optB88-vdW predicts that Ge3SSe2 (I4/mmm) has a mean atomic volume of 23 A^3/atom.

PET-OMat-S (machine-learned potential) gives WTeO6 (No. 4) a mean atomic volume of 14 A^3/atom.